Simulation summary

CCN on the (111) surface of rhodium
functional: r²SCAN+rVV10//rev-vdW-DF2
remark: the same calculation in rev-vdW-DF2 missed its lab check; the slab's lower magnetic state isn't used
formation energy (against CH4(g), NH3(g) and H2(g)): 4.10 eV